DFT results

1. wurtzite GaN, (Li_{Ga} + Fe_{Ga}) complex, charge -1, spin 3, about Cs symmetry, nucleus: Ga with 4 N at 1.90 to 1.98 Å, 3.15 Å from the atom with the most spin, mean of 2 alike: PBEsol on HSE06 geometries (remark: a state with opposed spins is lower; not HSE06's ground state; not a gapped ground state in this method; the isotropic part lacks core polarization) isotropic hf interaction constant a of ⁶⁹Ga 17.4 MHz, axial hyperfine coupling constant b of ⁶⁹Ga (with A∥ = a + 2b) 1.52 MHz